Calculations on an O atom (bonded to 2 In and 1 Ga at 1.86 to 2.16 Å) in melt-quenched amorphous InGaZnO4 (quench rate 270 K/ps) (non-defective cell, melt-quench realization 3) with r2SCAN with semicore states (remark: such values missed their lab check; a learned potential made the glass) yield a quadrupole coupling C_Q of ¹⁷O of 5.46 MHz.